Calculated properties

* single pseudomorphic atomic layer of Ru on Rh(111): RPBE (remark: the added element's arrangement is assumed) electron work function 5.0 eV
* copper (Cu) [Fm-3m, No. 225], (557) slab, unreconstructed, vicinal to (111): r2SCAN+rVV10 on rescaled PBEsol geometries (remark: not checked against measurements) electron work function 4.8 eV; vs measured: Cu (Fm-3m): work function 4.6 eV (typical value)
* tungsten disilicide (WSi2), (1 1 -1) surface plane, C11b structure, unreconstructed, vicinal to (110), lowest-energy edge termination in PBEsol at midway chemical potentials, whose least coordinated atom is Si with 5 neighbours, with 1 more Si atom per period than the crystal and its terraces would have: RPBE on rescaled PBEsol geometries (remark: not checked against measurements) electron work function 4.3 eV
* titanium disilicide (TiSi2) [Fddd, No. 70], (110) slab, outer planes as cut: Ti2/Si2/Si2/Ti2 at depths of 0.0/0.7/1.4/2.1 Å, axes: 4.8 × 8.3 × 8.5 Å: RPBE//rev-vdW-DF2 (remark: not checked against measurements) electron work function 3.2 eV; vs measured: TiSi2 (Fddd): work function 3.95 eV